Computed values

[DFT (r2SCAN)] tantalum(IV) sulfide, 2D sheet, two layers, parallel, S over a deeper S: DOS near E_F (about ±0.2 eV) = 0.518 states/eV per atom